First-principles data

Q: What does DFT (r2SCAN) give for B₇C₄N₇ (#9)?
A: The formation enthalpy is -1.0 eV/atom.

Task: estimate the r2SCAN+U+rVV10 result for Ti₂SnMoP₆O₂₄ (#146).
Answer: formation enthalpy -2.5 eV/atom

Q: What does DFT (r2SCAN) give for Bi₄Mo₁₂W₃₀Rb (#69)?
A: The formation enthalpy is 0.1 eV/atom.

Q: What does DFT (r2SCAN) give for CuTa₇C₈ (#225) (nonmagnetic calculation)?
A: The formation enthalpy is -0.4 eV/atom.

Q: What does r2SCAN+U give for FeCrO3 (R3c)?
A: The formation enthalpy is -2.0 eV/atom.

Q: What does r2SCAN+rVV10 give for In₈Mg (#71)?
A: The formation enthalpy is 0.0 eV/atom.

Q: What does hybrid DFT (HSE06) give for PtCu₈Ba₇Si₁₆O₄₈ (#1)?
A: The formation enthalpy is -2.5 eV/atom.

Task: estimate the DFT (PBEsol) result for Nb₃TaN₅ (#8).
Answer: formation enthalpy -1.2 eV/atom

Task: estimate the r2SCAN+rVV10 result for Al₉InMg₅Te₂₀ (#1).
Answer: formation enthalpy -0.7 eV/atom

Task: estimate the DFT (r2SCAN) result for AlCaSi (#109).
Answer: formation enthalpy -0.4 eV/atom

Task: estimate the DFT (r2SCAN) result for Pt₅ScGe (#123).
Answer: formation enthalpy -0.9 eV/atom

Task: estimate the DFT (r2SCAN) result for Hf₁₅Y₁₂N₂₈ (#148).
Answer: formation enthalpy -2.0 eV/atom

Task: estimate the DFT (r2SCAN) result for Hf4Zr2TiN8 (I4/mmm).
Answer: formation enthalpy -1.9 eV/atom

Task: estimate the DFT (r2SCAN) result for Pd3Hg7 (Im-3m).
Answer: formation enthalpy -0.1 eV/atom

Q: What does DFT (r2SCAN) give for Be2BPN4 (I-4)?
A: The formation enthalpy is -1.2 eV/atom.

Task: estimate the DFT (r2SCAN) result for NbSc₂KS₄ (#13).
Answer: formation enthalpy -1.7 eV/atom

Task: estimate the DFT (r2SCAN) result for Mo3ZnSi5 (P3221).
Answer: formation enthalpy -0.4 eV/atom

Task: estimate the DFT (r2SCAN) result for TcSi₁₅N₃₂ (#148).
Answer: formation enthalpy -0.5 eV/atom

Task: estimate the r2SCAN+rVV10 result for V₃KO₈ (#11).
Answer: formation enthalpy -2.6 eV/atom

Q: What does HSEsol give for BaCd17Zn18Se36 (I-42m)?
A: The formation enthalpy is -0.8 eV/atom.

Q: What does r2SCANh give for V₇FeAg₇SrF₄₈ (#8)?
A: The formation enthalpy is -2.6 eV/atom.

Q: What does r2SCAN+rVV10 give for HfNF (#123)?
A: The formation enthalpy is -2.8 eV/atom.

Q: What does DFT (r2SCAN) give for CsAgPaSbSe2 (Cmcm)?
A: The formation enthalpy is -1.1 eV/atom.

Task: estimate the DFT (r2SCAN) result for Pb₂CaSb₂ (#166).
Answer: formation enthalpy -0.5 eV/atom

Q: What does DFT (r2SCAN) give for TiHf₁₇O₁₉N₁₁ (#8)?
A: The formation enthalpy is -3.0 eV/atom.

Q: What does DFT (r2SCAN) give for SnTa₁₅GeC₁₄ (#164)?
A: The formation enthalpy is -0.6 eV/atom.

Q: What does r2SCAN+D4 give for La₄GeTe₄ (#64)?
A: The formation enthalpy is -1.7 eV/atom.

Q: What does r2SCAN+rVV10 give for AcThO2N (P-3m1)?
A: The formation enthalpy is -3.1 eV/atom.

Q: What does hybrid DFT (HSE06) give for Na2GeSiS4 (Pmn21)?
A: The formation enthalpy is -0.9 eV/atom.

Q: What does DFT (r2SCAN) give for Ti₁₀O₉ (#12)?
A: The formation enthalpy is -2.6 eV/atom.

Q: What does r2SCANh give for W₃Ti₂N₅ (#8)?
A: The formation enthalpy is -1.0 eV/atom.

Task: estimate the r2SCAN+rVV10 result for Ca3GeSe2S2 (Cm).
Answer: formation enthalpy -1.9 eV/atom